DFT (r2SCAN) predicts that a (2-1-13)-oriented Pd4Al3Si surface (R3) has a surface energy of 1.6 J m-2.
r²SCAN+rVV10 gives a (1 0 0)-oriented orthorhombic SrZrO3 surface (Pnma) a surface energy of 1.5 J m-2.
DFT (r2SCAN) gives a (0001)-oriented NaCeS2 surface (R-3m) a surface energy of 0.5 J m-2.
DFT (r2SCAN) gives a (1 0 0)-oriented Ni2Co3O8 surface (C2/m) a surface energy of 1.1 J m-2.
DFT (r2SCAN) gives a (1 1 0)-oriented CdSnGeAsP surface (P1) a surface energy of 0.6 J m-2.
DFT (r2SCAN) predicts that a (21-31)-oriented Yb3Ge5 surface (P-62m) has a surface energy of 0.9 J m-2.
DFT (r2SCAN) predicts that the (110) surface of ZnNiGeO4 (P4122) has a surface energy of 1.3 J m-2.
r²SCAN+rVV10 gives a (11-20)-oriented Bi2GeTe4 surface (R3m) a surface energy of 0.5 J m-2.
r²SCAN+rVV10 gives the (113) surface of GeAsTe2 (P4/mmm) a surface energy of 0.3 J m-2.
r²SCAN+rVV10 gives a (11-20)-oriented Ba3Bi2MgO9 surface (P6_3/mmc) a surface energy of 1.1 J m-2.
DFT (r2SCAN) gives the (131) surface of SrLaScO4 (Cmc21) a surface energy of 1.1 J m-2.
DFT (r2SCAN) predicts that a (0 1 7)-oriented TaW2B4 surface (Immm) has a surface energy of 2.6 J m-2.